orthorhombic Ho2Ru3Ge5 [Ibam, #72] by r²SCAN → Ho 5d contribution to N(E_F) in states per eV per Ho atom 0.12, Ru 4d contribution to N(E_F) in states per eV per Ru atom 0.21, Ge 4s contribution to N(E_F) in states per eV per Ge atom 0.010, Ge 4p contribution to N(E_F) in states per eV per Ge atom 0.086
cubic ZrNi4In [F-43m, #216] by r²SCAN → number of 4d electrons per zirconium atom in filled states 3.2, E_F-referenced center of mass of the occupied Zr 4d partial DOS -2.95 eV, number of 3d electrons per nickel atom in filled states 8.8, E_F-referenced center of mass of the occupied Ni 3d partial DOS -2.10 eV, number of 5s electrons per indium atom in filled states 1.2, E_F-referenced center of mass of the occupied In 5s partial DOS -7.02 eV
monoclinic BeInF5 [C2/c, #15] by r²SCAN → average QTAIM atomic volume of Be 1.3 Å^3, average QTAIM atomic volume of In 11.1 Å^3, average QTAIM atomic volume of F 16.4 Å^3
K(HF)(H2PO4) [P21/c] by r²SCAN shifted to the HSE06 gap → RI at 589 nm (vibration direction 30° from a) 1.46, b-axis refractive index at 589 nm 1.50, refractive index n for 589 nm light polarised at 19° to the c axis 1.51
tetragonal NaLiUF6 [P4_2nm, #102] by r²SCAN+U → average QTAIM atomic volume of Na 7.8 Å^3, average QTAIM atomic volume of Li 3.2 Å^3, average QTAIM atomic volume of U 17.5 Å^3, average QTAIM atomic volume of F 16.5 Å^3
monoclinic RbBiMnTe3 [P2_1/m, #11] by r²SCAN+rVV10 → average Bader charge of Rb 0.80 e, average Bader charge of Bi 0.86 e, average Bader charge of Mn 0.89 e, average Bader charge of Te -0.85 e
cubic Cs2RbGaF6 [Fm-3m, #225] by r²SCAN → electron effective mass m_n* (density of states) 0.46 m0, effective conduction band density of states (300 K) 7.8e+18 cm^-3, energy separation to the next conduction band 1.42 eV, hole effective mass 27 m0, valence-band density-of-states effective mass 44 m0, valence-band effective DOS at room temperature 7.4e+21 cm^-3
AcPtI [P-3m1] by r²SCAN+rVV10 → effective mass of holes in the a–b plane 1.0 m0, hole effective mass along the c axis 6.7 m0